Simulation summary

1. GeSb2SeTe3 [R3m]: HSE06 hybrid DFT calculated band gap 0.5 eV
2. zinc-blende GaP [F-43m], (110) surface, 7.8 Å film: PBE0@PBE calculated band gap 2.6 eV [expt.: bulk GaP (F-43m): band gap = 2.26 eV (approximate)]